Calculated properties

Al(C2H5)3 on Al/Sc-terminated Al3Sc(111) with 3.4 preadsorbed N(CH3)2 per nm² (1.16 nm² cell) was studied in RPBE//rev-vdW-DF2 (remark: a rough estimate, and no saddle), where its energy to press the molecule through the layer, relative to the gas equals 0.69 eV.
Within r2SCAN+rVV10//rev-vdW-DF2, H2 adsorbed on Ru(0001) precovered with 9.8 NH per nm² (1.02 nm² cell) (remark: a rough estimate, and no saddle) is found to have an energy to press the molecule through the layer, relative to the gas of 0.23 eV.
Within optB88-vdW//rev-vdW-DF2, Ni(CO)4 adsorbed on Ni-terminated δ-Ni2Si(100) (axes b < a < c) precovered with 5.7 CH3 per nm² (1.05 nm² cell) (remark: a rough estimate, and no saddle; the path's top lies elsewhere) is found to have an energy to press the molecule through the layer, relative to the gas of 0.22 eV.